Computed values

formula & space group & system & method & surface energy [J/m²] \\
\hline
orthorhombic POBr3 & #62 & (1 0 0) surface plane & r2SCAN+rVV10 & 0.18 \\
KScTe2 & R-3m & (10-11) surface & r²SCAN & 0.38 \\